Calculated properties

Crystal; Symmetry; Case; Functional; Result; observed
VP2O7; P21; at 600 K; r²SCAN+U; "median mean free path of heat-carrying phonons 3.1 nm; median group velocity of heat-carrying phonons 2.8 km s⁻¹; median lifetime of heat-carrying phonons 1.2 ps"; -
ordered BeSe0.5S0.5; P-4m2, no. 115; calculated at 300 K; r2SCAN meta-GGA; "third- to second-order force ratio F_3/F_2 in percent at classical thermal displacements 16; Γ_4ph as a percentage of Γ_total for heat-carrying phonons 4; off-diagonal contribution to lattice thermal conductivity in percent 0.00"; -
BiI3-type iron trichloride; -; -; r²SCAN+U+rVV10; "energy above the hull (EAH) 0.0 meV per atom; mass per unit volume 2.92 g/cc"; density 2.898 g/cm³ (298 K)
Cu2MgSiSe3S; Cm; electrons; r²SCAN with spin–orbit coupling; "Seebeck coefficient (1e+18 cm⁻³ doping, 300 K) -286 uV/K; Seebeck coefficient (1e+19 cm⁻³ doping, 300 K) -116 uV/K; Seebeck coefficient (1e+20 cm⁻³ doping, 300 K) -32 uV/K"; -
BaBiBS4; C2/m, no. 12; electrons; r²SCAN with spin–orbit coupling; "Seebeck coefficient (1e+18 cm⁻³ doping, 300 K) -649 uV/K; Seebeck coefficient (1e+19 cm⁻³ doping, 300 K) -450 uV/K; Seebeck coefficient (1e+20 cm⁻³ doping, 300 K) -252 uV/K; Seebeck coefficient (1e+21 cm⁻³ doping, 300 K) -74 uV/K"; -
CuInHfS4; Imma, no. 74; -; r2SCAN meta-GGA; "maximum phonon frequency 369 cm⁻¹; ⟨ω_ph⟩ 192 cm⁻¹; Debye characteristic temperature from the first moment of the phonon spectrum 368 K; max. phononic bandgap width 0 cm⁻¹; vibrational zero-point energy 35.7 meV per atom; isochoric specific heat capacity (298 K) 0.330 J g⁻¹ K⁻¹"; -
Sr2GdSbO6; P21/c; at 300 K; r2SCAN meta-GGA; "lattice component of thermal conductivity (κ_l) 3.1 W m-1 K-1; lattice contribution to thermal conductivity in the isotopically pure limit 3.1 W m-1 K-1; phonon thermal conductivity for a grain size of 100 nm 2.3 W m-1 K-1; phononic thermal diffusivity 1.3 mm²/s; ρc_v 2.36 MJ/(m³ K); specific-heat-weighted anharmonic phonon linewidth in percent of frequency 2.7"; -
HfMoAs; P-62m, no. 189; -; PBEsol with spin–orbit coupling; "T_c assuming an effective Coulomb repulsion μ* of 0.10 0.00 K; T_c assuming an effective Coulomb repulsion μ* of 0.16 0.00 K"; -